Computed values

formula; symmetry; system; theory; remark; result
gaseous MoI4; -; name: molybdenum tetraiodide; binary-encounter-Bethe (BEB) theory on Hartree-Fock orbitals with an ωB97M-V threshold; "not checked against measurements; its ionization threshold is unsure; Hartree-Fock's electronic state may differ from DFT's"; "electron-impact ionization rate coefficient (Maxwellian electrons, kT = 2 eV) 1.3e-15 m³/s; electron-impact ionization rate coefficient (Maxwellian electrons, kT = 3 eV) 8.8e-15 m³/s; electron-impact ionization rate coefficient (Maxwellian electrons, kT = 5 eV) 4.9e-14 m³/s; electron-impact ionization rate coefficient (Maxwellian electrons, kT = 10 eV) 2.2e-13 m³/s"
NiAl(110)/Pca2_1-ZrO₂(001)/NiAl(110) heterostructure under short-circuit boundary conditions; -; 8 cation planes thick, CsCl-type NiAl strained to fit the film, abrupt single-domain model, polarization counted from cubic fluorite, at the interface that the polarization points away from; r²SCAN+rVV10; "not checked against measurements; the electrode is strained by up to 7.8%; an electrode reconstructed"; "distance from the film's outermost cations to the electrode's first plane 3.51 Å; buckling of the electrode's first plane 1.50 Å; Bader charge of the nearer half of the electrode 5.62 e/nm²; mean Bader charge of the film's outermost O -1.47 e; greatest height of the film's O beyond its outermost cations 1.37 Å"
CH3CCH3 adsorbed on Si-terminated C54-TiSi2(111); -; -; r²SCAN+rVV10//rev-vdW-DF2; the same calculation in rev-vdW-DF2 missed its lab check; formation energy (against CH4(g) and H2(g)) 2.56 eV
lutetium-doped wurtzite GaN (33.3% of cation sites); -; (0001)-oriented film at -1% biaxial strain, single Ga₃₂Lu₁₆N₄₈ special quasirandom structure; r²SCAN+rVV10; -; "mean Bader charge of Ga 1.63 e; mean Bader charge of Lu 1.93 e; mean Bader charge of N -1.73 e"
O-vacancy defect near the interface of an amorphous HfO₂ film on amorphous In₃GaZn₂O₈; -; distance to interface 1 = 0.4 Å, in a-HfO₂, nearest neighbors 2 × Hf, 1 × In, 1 × Zn; HSE06; "one site in one model; a metastable level; this method missed its lab check; includes rebonding"; "vertical level above valence band of amorphous In3GaZn2O8 (charge +1 to 0) 2.64 eV; relaxation energy after the vertical transition (charge +1 to 0) 0.96 eV; vertical level above valence band of amorphous In3GaZn2O8 (charge 0 to +1) 0.58 eV; relaxation energy after the vertical transition (charge 0 to +1) 1.10 eV; mass-weighted displacement ΔQ between the charge states (+1/0) 9.0 amu^½ Å"
(0001)-cut slab of B4 (wurtzite, P63mc) ZnO with 6 cationic layers and vacuum on both sides; -; cell: 2×2, cell area: 36 Å², adsorbates per cell: 2 × (Cl⁻ on positive face + H⁺ on negative face); one-shot HSE06 on r²SCAN+rVV10 orbitals and geometries; "not checked against measurements; rough, as the bare film leaves this phase"; energy change from the bare film (per pair of charges put on the faces, taking up HCl, negative if favorable) -3.589 eV
Σ9 (111)/(-1-15)[1-10] asymmetric tilt grain boundary in bcc Mo; -; -; RPBE; not checked against measurements; work of separation 3.73 J/m²
Si adatom on the ThSi₂-type LaSi₂(101) surface with Si termination; -; surface atoms displaced to the lowest-energy structure found in the as-cut cell; r2SCAN; not checked against measurements; effective formation energy (against the bulk, stoichiometric crystal at 300 °C) 0.26 eV
TiO₂ in the rutile structure with La on 1 of the Ti sites and Cl on 1 of the O sites in 8 formula units; -; minimum-energy arrangement among those tried, cell and ions relaxed to zero stress, Imm2, a ≤ b along the undistorted rutile axes; PBEsol on r²SCAN+rVV10 geometries; not checked against measurements; "mean Born effective charge of Ti along a 5.30 e; mean Born effective charge of Ti along b 5.30 e; mean Born effective charge of Ti along c 6.09 e; mean Born effective charge of La along a 4.43 e; mean Born effective charge of La along b 4.43 e; mean Born effective charge of La along c 5.73 e"
reaction 3/2 MoSi2(s) + MoO2Br2(g) → 1/2 Mo5Si3(s) + SiO2(s) + 1/2 SiBr4(g); -; -; rev-vdW-DF2; this method missed its lab check, putting depositions too far uphill; "electronic reaction energy -4.03 eV; reaction free energy with each gas at 1 bar (200 °C) -3.36 eV; reaction free energy with each gas at 1 bar (300 °C) -3.23 eV; reaction free energy with each gas at 1 bar (400 °C) -3.11 eV"
t-HfO₂ (space group P42/nmc) co-doped with 12.5% Al and 6.25% Ce on cation sites plus 3.12% compensating V_O per O site; -; fully relaxed Hf₂₆Al₄Ce₂O₆₂ supercell, one special quasi-random structure; LDA; "the same calculation in r2SCAN+rVV10 missed its lab check; the tetragonal cell is distorted, and is tetragonal only on average"; energy relative to the polar Pca21 phase -41.6 meV per formula unit
Ru(0001) (clean surface); -; W atom (bonded to 6 F, and to Ru of the surface) of intact adsorbed WF6, at a coverage of 0.99/nm²; PBEsol ΔSCF on r²SCAN+rVV10 geometries; "not checked against measurements; less sure for a transition metal in a compound"; core-level W 4f7/2 binding-energy shift (relative to W bonded to 6 F in gaseous WF6, after adding the adsorbate-free surface's work function) -6.14 eV
SiMeCl3 adsorbed on α-cristobalite SiO2(101) with 4.9 single silanols per nm²; -; molecularly adsorbed at 0.61 per nm²; rev-vdW-DF2//r²SCAN+rVV10; the same calculation in r2SCAN+rVV10 missed its lab check; adsorption energy (negative if bound) -0.42 eV
substitutional Pt at a top-layer Al site of the Al-terminated γ-TiAl(110) surface; -; indices given with respect to the four-atom unit cell; RPBE on rescaled rev-vdW-DF2 geometries; the same calculation in rev-vdW-DF2 missed its lab check on pure metals; "substitution energy (Pt taken from solid Pt, Al returned to solid Al) -1.22 eV; segregation energy (from the like site 5.5 Å deep, negative if this site is favored) -0.05 eV"
nickel monosilicide; Pnma, orthorhombic; boron trapped by the nickel vacancy; r²SCAN+rVV10 on rescaled r²SCAN geometries; not checked against measurements; "log10 of the vacancies per host atom needed to trap half of the B (100 °C) -16.1; log10 of the vacancies per host atom needed to trap half of the B (400 °C) -9.0; log10 of the vacancies per host atom needed to trap half of the B (800 °C) -5.7"
amorphous oxide with a metal composition of In:Ga:Zn = 1:3:2; -; O atom (neighbours Ga at 1.85 Å (which has 4 O), Ga at 1.86 Å (4 O), In at 2.15 Å (5 O)), no defects, quench #3, broadening = 1 eV, energy calibrated to expt. ZnO peak; r²SCAN with half a core hole; "not checked against measurements; a learned potential made the glass"; "peak cross-section of the O K-edge absorption (1st of 2 peaks) 0.97 Mb; peak cross-section of the O K-edge absorption (2nd of 2 peaks) 1.26 Mb"
amorphous In-Ga-Zn oxide (In:Ga:Zn = 2:1:1); -; "In atom (neighbours O at 2.05, 2.06, 2.25 and 2.47 Å; H at 1.79 Å; nearest metal In at 3.05 Å; 1.79 Å from the defect) at an O vacancy holding two H (charge 0; as two H on metals; the missing O was bonded to 4 In; nearest metals In at 1.9 Å, In at 2.4 Å, In at 2.6 Å, In at 3.5 Å and In at 3.6 Å)"; HSE06 on r²SCAN geometries; "such values missed their lab check, which had only other elements; a learned potential made the glass; includes a lasting rearrangement of the glass"; "quadrupole coupling C_Q of ¹¹⁵In -334 MHz; field-gradient asymmetry η 0.87"
N₂ interstitial in amorphous InGaZnO₄ with a low mass density of 4.75 g cm⁻³; -; relative to N₂ gas with EF at the conduction band minimum, for a void-adjacent site whose q = 0 configuration is molecular N₂ with neither N metal-bound; HSE06; "a learned potential made the glass; not checked against measurements; without dispersion; one site in one model"; formation energy (charge 0) -0.01 eV
amorphous In₂O₃ (a-In₂O₃); -; "O atom (neighbours In at 2.04 Å (which has 5 O), In at 2.24 Å (5 O), In at 2.26 Å (6 O), In at 2.29 Å (7 O); 2.7 Å from the defect) at an O vacancy (charge 0; the missing O was bonded to 4 In; nearest metals In at 1.6 Å, In at 1.8 Å, In at 2.4 Å, In at 2.5 Å and In at 3.7 Å), spectral broadening 1 eV, measured ZnO peak used as the energy calibration standard"; LAK with a full core hole on r²SCAN geometries; "such values missed their lab check; a learned potential made the glass"; "onset of the O K-edge absorption (where the cross-section reaches 0.25 Mb) 531.01 eV; centroid of the O K-edge absorption (over 528 to 548 eV) 538.40 eV; peak energy of the O K-edge absorption (1st of 4 peaks) 533.4 eV; peak energy of the O K-edge absorption (2nd of 4 peaks) 538.0 eV; peak energy of the O K-edge absorption (3rd of 4 peaks) 540.1 eV; peak energy of the O K-edge absorption (4th of 4 peaks) 545.4 eV"
a-Al₂O₃ (7.2 OH/nm²); -; "reaction O-H* + MoO2Cl2 → O-MoO2Cl* + HCl at a full inhibitor layer of chlorotrimethylsilane (bound by SiMe3Cl + H* → SiC3H9* + HCl; 2.7 per nm²), simulation cell cross-section 1.11 nm²"; HSE06-D3(BJ)//r²SCAN+rVV10; "not checked against measurements; one patch of a glass that a learned potential made; the slab has a lower form"; "transition-state energy (relative to the separated reactants) 0.00 eV; activation barrier (from the adsorbed state) 0.74 eV; reaction energy (from the separated reactants to the adsorbed products) -0.57 eV; reaction energy (from the separated reactants to the separated products) -0.33 eV"
(010) YF₃ surface; -; ligand transfer F* + BCl3 → Cl* + BFCl2, which hands Cl to a top Y atom (originally bonded to 8 F), 1.66 nm^2 surface supercell; transition-state theory on HSE06-D3(BJ)//r²SCAN+rVV10; "r2SCAN+rVV10 missed its lab check on barriers; a lower path may exist; the products lie above the transition state; the saddle may be that of another motion"; "log10 of the rate constant of crossing the barrier in s⁻¹ (from the adsorbed state, 150 °C) 9.6; log10 of the rate constant of crossing the barrier in s⁻¹ (from the adsorbed state, 250 °C) 10.1; log10 of the rate constant of crossing the barrier in s⁻¹ (from the adsorbed state, 350 °C) 10.5"
the gas-phase dissociative ionization e⁻ + InMe2(NH3) → InMe(NH3) + CH3⁺ + 2 e⁻; -; -; PBE0-D3(BJ)//ωB97X-D3(BJ); not checked against measurements; thermochemical threshold energy at 0 K 11.26 eV
bare θ-TaN(0001), ending in Ta; -; "surface Ta atom (bonded to 3 N; level with the surface's top heavy atom; one of 12 alike)"; PBEsol ΔSCF on r²SCAN+rVV10 geometries; its lab check passed, but had no case like this; core-level Ta 4f7/2 binding-energy shift (relative to the substrate's own line) -0.73 eV
aqueous conversion of [Cu(HO2)(OH)(H2O)3] (square pyramidal, doublet, ligand bound by 1 O, protonated at O) to [Cu(HO2)(OH)(H2O)2] (square planar, doublet, ligand bound by 1 O, protonated at O); -; "balanced by liquid water; ligand, in any protonation state: peroxide"; ωB97M-V/SMD//B3LYP-D4 with 12 explicit outer waters and a learned potential's vibrations; "not checked against measurements; unsure by about 10 kJ/mol"; standard Gibbs energy change at 25 °C 33.0 kJ/mol